Simulation summary

[DFT-HSE06] VW4Si10 [#69] (remark: doubtful: it includes the strain energy of another functional's geometry): formation energy = -0.4 eV per atom
[DFT (LDA)] Zr3PtNi2Zn3 [P-62m] (remark: doubtful: it includes the strain energy of another functional's geometry): formation energy = -0.6 eV per atom
[DFT-r2SCAN] La3AuGa3Ge2 [P-62m]: formation energy = -0.7 eV per atom
[PET-OMAD-S (machine-learned potential)] Sc2In2Al3N7 [#166]: formation energy = -1.0 eV per atom